| Crystal | Functional | Remark | Work of cleaving the perfect crystal on the boundary's planes [J/m²] |
|---|---|---|---|
| Σ37 (610)[001] symmetric tilt grain boundary in diamond-cubic Ge | DFT (r2SCAN) | not checked against measurements | 2.35 |
| Σ9 (7 7 10)/(-1 -1 14)[1-10] asymmetric tilt grain boundary in bcc Ta | DFT (r2SCAN) | not checked against measurements | 5.75 |